{"formula": "InY6Si2", "sg": "Immm", "xc": "r²SCAN", "computed band gap E_g [eV]": 0.00}
{"formula": "CdZn4Te5", "sg": "P3m1", "xc": "HSE", "computed band gap E_g [eV]": 1.81}
{"formula": "Ti2LuNaO6", "sg": "Pmn21", "xc": "HSE", "computed band gap E_g [eV]": 4.10}
{"formula": "Gd2PI2", "sg": "P-3m1", "xc": "HSE", "computed band gap E_g [eV]": 0.00}
{"formula": "MoLaBO6", "sg": "P21/c", "xc": "HSE", "computed band gap E_g [eV]": 5.11}
{"formula": "CrTeCl", "sg": "Pmmn", "xc": "HSE", "computed band gap E_g [eV]": 0.00}
{"formula": "β-Mo2ZrO8", "xc": "HSE", "computed band gap E_g [eV]": 4.35}
{"formula": "MnRhBi2Sb", "sg": "Cmmm", "xc": "r2SCAN+rVV10", "computed band gap E_g [eV]": 0.00}
{"formula": "GaRuO4", "sg": "P21/c", "xc": "HSE", "computed band gap E_g [eV]": 1.71}
{"formula": "SnHgSe", "sg": "C2/m", "xc": "r²SCAN", "computed band gap E_g [eV]": 0.00}
{"formula": "Mo4Nb5Ti2", "sg": "C2/m", "xc": "r²SCAN", "computed band gap E_g [eV]": 0.00}
{"formula": "LuY3In4(AsO4)8", "sg": "I-42m", "xc": "B3LYP", "computed band gap E_g [eV]": 4.52}
{"formula": "NbSi", "sg": "Cmcm", "xc": "r²SCAN", "computed band gap E_g [eV]": 0.00}
{"formula": "InZn2AgTe4", "sg": "I-42m", "xc": "r2SCAN+rVV10", "computed band gap E_g [eV]": 1.06}
{"formula": "Hf2Ba3O7", "sg": "I4/mmm", "xc": "DD-r2SCANH with spin-orbit coupling", "computed band gap E_g [eV]": 6.15}
{"formula": "Cu2Ga2Se3S", "sg": "C2", "xc": "DD-r2SCANH with spin-orbit coupling", "computed band gap E_g [eV]": 1.46, "measured": "CuGaS0.5Se1.5 (alloy, I-42d): optical gap = 1.67 eV (absorption)"}